Simulation summary

Formula	Space group	Method	Result
Sc3Pt2Ag3	P-62m, no. 189	DFT-PBEsol	C33 120.6 GPa; C44 49.93 GPa; Voigt-Reuss-Hill Poisson ratio ν_VRH 0.338; speed of sound (longitudinal, polycrystalline) 4.135 km/s; polycrystalline transverse sound velocity 2.046 km/s; elastic-constant Debye temperature T_D 259.4 K
metacinnabar (HgS)	-	vdW-DF3-opt1	computed energy separation between the highest filled and lowest empty states 0.000 eV